Simulation summary

| Crystal | Symmetry | Case | Functional | Remark | Result |
|---|---|---|---|---|---|
| amorphous Al2O3 with 7.2 OH per nm² | - | reaction MoCl5 → MoCl4* + Cl* at a full inhibitor layer of 1,2,4-triazole (bound by triazole + OH* → C2H2N3* + H2O; 2.7 per nm²), 1.11 nm² cell | HSE06-D3(BJ)//r2SCAN+rVV10 | not checked against measurements; one patch of a glass that a learned potential made; the slab has a lower form | reaction energy (from the separated reactants to the adsorbed products) -1.79 eV |
| YAG (Y3Al5O12) | Ia-3d | Sb on Al's site, on the 16a site with 6 O neighbours at a mean 1.92 Å, with the pure elements as reservoirs | HSE06 | not checked against measurements | formation energy with Fermi level in mid gap 5.52 eV; most stable charge with Fermi level in mid gap 2 e; formation energy with Fermi level at valence band top (charge +2) -0.78 eV; formation energy with Fermi level at valence band top (charge 0) 7.50 eV |
| amorphous In-Ga-O with In:Ga = 1:2 | - | O atom (bonded to 2 In and 2 Ga; 3.92 Å from the defect) at interstitial H (charge -1; as a hydroxyl; nearest metals Ga at 2.4 Å, In at 2.5 Å, In at 2.8 Å, Ga at 2.9 Å and Ga at 3.0 Å) | r²SCAN | not checked against measurements; a learned potential made the glass; it may ionize in a larger cell; metals trap two of the electrons, and in HSE06 such forms are almost never as stable as charge +1; without the cell's charged background, about 0.2 eV higher per unit of positive charge; with the core hole its sign may differ | initial-state O 1s binding-energy shift (relative to its element's mean in the defect-free film) 0.52 eV; initial-state O 1s binding-energy shift (relative to the same atom without the defect) 0.04 eV |
| bare W(110) against amorphous Si3N4 having 4.3 NH2 and 4.3 NH sites per nm² | - | initial uptake of Si2Cl6 after the inhibitor aniline (100 Pa; a full layer wherever it stays), precursor at 10 Pa | transition-state theory on rev-vdW-DF2//r2SCAN+rVV10 (no better than guessing on published processes) | this method missed its lab check on sticking probabilities; first steps on ideal surfaces, not a film's selectivity; one patch of a glass that a learned potential made; the limits are for a further step that takes 1 s or no time; the slab has a lower form; this approach missed its lab check on selectivity; uptake on W(110) is rough | lower limit of log10 of the uptake rate on W(110) over that on Si3N4 (400 °C) 0.9; lower limit of log10 of the uptake rate on W(110) over that on Si3N4 (550 °C) -1.4; upper limit of log10 of the uptake rate on W(110) over that on Si3N4 (400 °C) 3.4; upper limit of log10 of the uptake rate on W(110) over that on Si3N4 (550 °C) 3.9 |